crystal; symmetry; case; method; result
tetragonal GeVZr; I4/mmm; -; r2SCAN+rVV10; "mass density 7.00 g/cm^3; energy above the lowest-energy combination of other phases -83 meV/atom; cohesive energy per atom 5.77 eV/atom; electronic DOS g(E_F) 0.34 per eV per atom"
tetragonal ordered Mg0.25Cd0.25Zn0.5Te; I-4; -; DFT (r2SCAN); mean atomic volume 31.5 Å³ per atom
rhombohedral Bi3Li3Mg5Pb; R3m; -; hybrid DFT (HSE06); theoretical bandgap energy 0.49 eV
orthorhombic BNiV; Cmcm; -; DFT (r2SCAN); "elongation of the equilibrium crystal habit 1.01; degree of flatness of the equilibrium particle shape 1.01; relative area of the most exposed facet family in the Wulff construction 40 %; average surface energy of the equilibrium crystal shape 3.033 J/m²; E_f of a 5 nm nanoparticle -0.347 eV/atom; sphericity (Wulff construction) 0.94"
monoclinic C6TiV5; C2/m; -; DFT (r2SCAN); "shear modulus μ 221 GPa; elastic modulus 535 GPa"
hexagonal Al3Cu2Tb; P6/mmm; -; DFT (r2SCAN); "shear modulus μ 79 GPa; elastic modulus 190 GPa"
V4SiC2; Cmcm; interstitial C; DFT (r2SCAN); "binding energy E_b of one inserted C atom -2.15 eV; change in cell volume induced by one extra carbon atom 7.0 Å^3; change in total magnetic moment of the cell on adding one C atom 0.00 μB"
rhombohedral Al15As4CrSb12; R3m; -; hybrid DFT (HSE06); theoretical bandgap energy 0.63 eV